| Compound | Symmetry | System | Method | Result |
|---|---|---|---|---|
| La2Ir | P-3m1 | - | r2SCAN | basal-plane resistivity scaling figure of merit (ρ0λ) 20.97 10⁻¹⁶ Ω m²; ρλ along the c-axis 19.41 10⁻¹⁶ Ω m² |
| MgYZnGe2 | P3m1 | - | PBEsol | basal-plane resistivity scaling figure of merit (ρ0λ) 15.14 10⁻¹⁶ Ω m²; ρλ along the c-axis 14.82 10⁻¹⁶ Ω m²; ν (Hill average) 0.306; polycrystalline longitudinal sound velocity 4.608 km s⁻¹; transverse sound velocity vt of the polycrystalline aggregate 2.434 km s⁻¹; Debye temperature (elastic) 293.8 K |
| YAu3P | I4mm | - | PBEsol | basal-plane resistivity scaling figure of merit (ρ0λ) 20.87 10⁻¹⁶ Ω m²; ρλ along the c-axis 15.71 10⁻¹⁶ Ω m²; ν (Hill average) 0.425; polycrystalline longitudinal sound velocity 3.539 km s⁻¹; transverse sound velocity vt of the polycrystalline aggregate 1.278 km s⁻¹; Debye temperature (elastic) 162.0 K |
| YNiCu | P-6m2 | - | PBEsol | basal-plane resistivity scaling figure of merit (ρ0λ) 10.19 10⁻¹⁶ Ω m²; ρλ along the c-axis 13.62 10⁻¹⁶ Ω m² |
| Hf2InS | R3m | - | r2SCAN | basal-plane resistivity scaling figure of merit (ρ0λ) 16.22 10⁻¹⁶ Ω m²; ρλ along the c-axis 45.01 10⁻¹⁶ Ω m² |
| AlZr | P-3m1 | - | r2SCAN | basal-plane resistivity scaling figure of merit (ρ0λ) 9.391 10⁻¹⁶ Ω m²; ρλ along the c-axis 43.20 10⁻¹⁶ Ω m² |
| TaAgAl | I4mm | with the lattice vectors of TaPtAl | r2SCAN+D3(BJ) | basal-plane resistivity scaling figure of merit (ρ0λ) 11.10 10⁻¹⁶ Ω m²; ρλ along the c-axis 29.03 10⁻¹⁶ Ω m² |
| ScTiN | P-6m2 | - | PBEsol | basal-plane resistivity scaling figure of merit (ρ0λ) 28.16 10⁻¹⁶ Ω m²; ρλ along the c-axis 33.76 10⁻¹⁶ Ω m²; ν (Hill average) 0.238; polycrystalline longitudinal sound velocity 7.496 km s⁻¹; transverse sound velocity vt of the polycrystalline aggregate 4.396 km s⁻¹; Debye temperature (elastic) 608.6 K |
| VTaCO | P-6m2 | - | PBEsol | basal-plane resistivity scaling figure of merit (ρ0λ) 10.62 10⁻¹⁶ Ω m²; ρλ along the c-axis 8.605 10⁻¹⁶ Ω m² |
| TaAuAl | P4/nmm | - | PBEsol | basal-plane resistivity scaling figure of merit (ρ0λ) 10.45 10⁻¹⁶ Ω m²; ρλ along the c-axis 26.43 10⁻¹⁶ Ω m²; ν (Hill average) 0.347; polycrystalline longitudinal sound velocity 4.108 km s⁻¹; transverse sound velocity vt of the polycrystalline aggregate 1.988 km s⁻¹; Debye temperature (elastic) 259.8 K |
| YZr3 | P4/mmm | - | r2SCAN | basal-plane resistivity scaling figure of merit (ρ0λ) 13.12 10⁻¹⁶ Ω m²; ρλ along the c-axis 12.63 10⁻¹⁶ Ω m² |
| Zr2MoMg | P4/mmm | - | r2SCAN | basal-plane resistivity scaling figure of merit (ρ0λ) 11.46 10⁻¹⁶ Ω m²; ρλ along the c-axis 15.11 10⁻¹⁶ Ω m² |
| fcc iridium | Fm-3m | +1.6% biaxial strain parallel to (111) | r2SCAN+D3(BJ) | basal-plane resistivity scaling figure of merit (ρ0λ) 3.696 10⁻¹⁶ Ω m²; ρλ along the c-axis 3.886 10⁻¹⁶ Ω m²; energy relative to the unstrained structure 17.87 meV per atom; mean in-plane stress (negative in compression) 12.27 GPa |
| TiHf3 | P4/mmm | - | PBEsol | basal-plane resistivity scaling figure of merit (ρ0λ) 7.136 10⁻¹⁶ Ω m²; ρλ along the c-axis 4.561 10⁻¹⁶ Ω m² |
| YCu3Al2 | P6/mmm | - | PBEsol | basal-plane resistivity scaling figure of merit (ρ0λ) 12.03 10⁻¹⁶ Ω m²; ρλ along the c-axis 11.10 10⁻¹⁶ Ω m²; ν (Hill average) 0.259; polycrystalline longitudinal sound velocity 5.759 km s⁻¹; transverse sound velocity vt of the polycrystalline aggregate 3.284 km s⁻¹; Debye temperature (elastic) 436.1 K |
| BaAgGa | P4/nmm | - | PBEsol | basal-plane resistivity scaling figure of merit (ρ0λ) 11.96 10⁻¹⁶ Ω m²; ρλ along the c-axis 68.93 10⁻¹⁶ Ω m²; ν (Hill average) 0.306; polycrystalline longitudinal sound velocity 2.543 km s⁻¹; transverse sound velocity vt of the polycrystalline aggregate 1.345 km s⁻¹; Debye temperature (elastic) 148.6 K |
| fcc platinum | - | +3% axial strain along [001] at fixed cross-section | PBEsol | basal-plane resistivity scaling figure of merit (ρ0λ) 3.517 10⁻¹⁶ Ω m²; ρλ along the c-axis 3.603 10⁻¹⁶ Ω m²; energy relative to the unstrained structure 14.75 meV per atom; σ_uniaxial (tensile > 0) 9.970 GPa |
| Mg2TaIn | P4/mmm | with the lattice vectors of Mg2HfIn | PBEsol | basal-plane resistivity scaling figure of merit (ρ0λ) 21.05 10⁻¹⁶ Ω m²; ρλ along the c-axis 19.34 10⁻¹⁶ Ω m² |
| BaMgCu2 | R3m | - | SOGGA | basal-plane resistivity scaling figure of merit (ρ0λ) 14.52 10⁻¹⁶ Ω m²; ρλ along the c-axis 25.81 10⁻¹⁶ Ω m² |
| La2PTe | P4/mmm | with the lattice vectors of La2AsTe | PBEsol | basal-plane resistivity scaling figure of merit (ρ0λ) 20.68 10⁻¹⁶ Ω m²; ρλ along the c-axis 22.09 10⁻¹⁶ Ω m² |
| Ca2Sn2AsP | P4mm | - | PBEsol | basal-plane resistivity scaling figure of merit (ρ0λ) 18.78 10⁻¹⁶ Ω m²; ρλ along the c-axis 69.70 10⁻¹⁶ Ω m²; ν (Hill average) 0.259; polycrystalline longitudinal sound velocity 4.327 km s⁻¹; transverse sound velocity vt of the polycrystalline aggregate 2.469 km s⁻¹; Debye temperature (elastic) 277.1 K |
| Y3Ru2Ga | P4/mmm | - | PBEsol | basal-plane resistivity scaling figure of merit (ρ0λ) 9.660 10⁻¹⁶ Ω m²; ρλ along the c-axis 18.83 10⁻¹⁶ Ω m²; ν (Hill average) 0.310; polycrystalline longitudinal sound velocity 4.608 km s⁻¹; transverse sound velocity vt of the polycrystalline aggregate 2.418 km s⁻¹; Debye temperature (elastic) 296.6 K |
| Ti5In | P4/mmm | - | PBEsol | basal-plane resistivity scaling figure of merit (ρ0λ) 8.979 10⁻¹⁶ Ω m²; ρλ along the c-axis 74.02 10⁻¹⁶ Ω m²; ν (Hill average) 0.342 |
| VNi2Al3 | P4/mmm | - | PBEsol | basal-plane resistivity scaling figure of merit (ρ0λ) 13.57 10⁻¹⁶ Ω m²; ρλ along the c-axis 12.08 10⁻¹⁶ Ω m²; ν (Hill average) 0.294; polycrystalline longitudinal sound velocity 6.982 km s⁻¹; transverse sound velocity vt of the polycrystalline aggregate 3.774 km s⁻¹; Debye temperature (elastic) 540.9 K |